Simulation summary

compound & system & method & remark & mean ICOHP of the intact Ir–Ir back bonds before modification, for surface Ir bonded to 1 H of the added atoms [eV] & ⟨ICOHP⟩ of intact Ir–Ir backbonds, after modification, surface Ir with 1 added H [eV] \\
\hline
Ir(111) + 7.9 H/nm² (adsorbed on the bare surface) & 0.76 nm² cell & r2SCAN+rVV10 & from a provisional projection & -1.53 & -1.43 \\